Computed values

compound, space group, system, theory, remark, formation energy [eV]
Pd4Sr2GeAs3, No. 115, "neutral palladium vacancy (VPd) (site 3 of 3), 30-atom cell, from the pure elements", DFT (PBEsol), -, 1.44
Ni3PdCo2Fe6, No. 10, "neutral nickel antisite on the iron site (NiFe) (next to 2 Co, 4 Fe, 5 Ni and 1 Pd), 24-atom cell, from the pure elements", PET-OMat-S (machine-learned potential), -, -0.10
Ta2AgAl3, P63/mmc, "neutral Ag-on-Ta antisite, 36-atom cell, from the pure elements", PET-OMAD-S (machine-learned potential), -, 1.60
Cr2GaKO8, No. 12, "neutral oxygen vacancy (VO) (site 1 of 3), 36-atom cell, from the pure elements", r²SCAN+rVV10, doubtful: it includes the strain energy of another functional's geometry, 3.80
Ta2RuAl3, P63/mmc, "neutral Ru vacancy, 36-atom cell, from the pure elements", HSE06 hybrid DFT, doubtful: it includes the strain energy of another functional's geometry, 2.81
Cd2SeTe, P3m1, "neutral Cd vacancy (next to 1 Se and 3 Te), 36-atom cell, from the pure elements", r²SCAN+D3(BJ)-ATM+SOC, doubtful: it includes the strain energy of another functional's geometry, 2.73
Co2HfSc, No. 123, "neutral hafnium antisite on the cobalt site (HfCo), 32-atom cell, from the pure elements", r²SCAN+rVV10, doubtful: it includes the strain energy of another functional's geometry, 2.94
Ag2Mg6Ba, No. 123, "neutral magnesium antisite on the silver site (MgAg), 36-atom cell, from the pure elements", DFT-LDA, doubtful: it includes the strain energy of another functional's geometry, 0.28
Fe3Sr2O3S2, No. 55, "neutral oxygen vacancy (VO) (6-fold site), 40-atom cell, from the pure elements", r2SCAN meta-GGA, doubtful: it includes the strain energy of another functional's geometry, 4.30
Ru, No. 166, "neutral ruthenium vacancy (VRu) (site 1 of 2), 36-atom cell, from the pure elements", PET-OMAD-S (machine-learned potential), -, 2.89
Nb2Sr2O7, No. 12, "neutral oxygen vacancy (VO) (2-fold site), 33-atom cell, from the pure elements", r2SCAN meta-GGA, -, 5.80
ordered Mg0.5Cd0.5Se0.25Te0.75, No. 25, "neutral cadmium vacancy (VCd) (next to 2 Se and 2 Te), 32-atom cell, from the pure elements", HSE06 hybrid DFT, -, 2.94
Mg2GeO4, No. 70, "neutral oxygen vacancy (VO), 28-atom cell, from the pure elements", SevenNet-0 (machine-learned potential), -, 3.77
ZnCa3O4, No. 31, "neutral oxygen vacancy (VO) (site 2 of 3), 32-atom cell, from the pure elements", MACE-MPA-0 (machine-learned potential), -, 5.11
SnLa8Sb3Te4, No. 166, "neutral antimony antisite on the tellurium site (SbTe) (site 1 of 2), 32-atom cell, from the pure elements", HSE06 hybrid DFT, doubtful: it includes the strain energy of another functional's geometry, 0.65
VPd14Ga, P4/mmm, "neutral Pd vacancy (site 2 of 5), 32-atom cell, from the pure elements", MACE-MPA-0 (machine-learned potential), -, 1.11
Mn2CaNAs, No. 63, "neutral arsenic antisite on the nitrogen site (AsN), 30-atom cell, from the pure elements", HSE06 hybrid DFT, doubtful: it includes the strain energy of another functional's geometry, 1.49
Hf3S2SeTe3, Cm, "neutral Te vacancy (site 3 of 3), 27-atom cell, from the pure elements", r²SCAN+D3(BJ), -, 3.31
Ta4WC2N3, P3m1, "neutral C interstitial, 40-atom cell, from the pure elements", r2SCAN meta-GGA, -, 5.39
Pd4MgSr2Sb3, No. 115, "neutral palladium vacancy (VPd) (site 1 of 3), 30-atom cell, from the pure elements", DFT (PBEsol), -, 1.16
AlTi6As2, No. 157, "neutral aluminum antisite on the arsenic site (AlAs), 27-atom cell, from the pure elements", r2SCAN meta-GGA, -, 2.49
HfSnS3Te, Cm, "neutral Hf vacancy (5-fold site), 24-atom cell, from the pure elements", r2SCAN meta-GGA, doubtful: it includes the strain energy of another functional's geometry, 6.52
TiHf2S6, -, "neutral sulfur vacancy (VS) in a sheet, 36-atom cell, from the pure elements", HSE06 hybrid DFT, doubtful: it includes the strain energy of another functional's geometry, 2.36
Cu6CaAs2, No. 123, "neutral arsenic vacancy (VAs), 36-atom cell, from the pure elements", MACE-MPA-0 (machine-learned potential), -, 1.22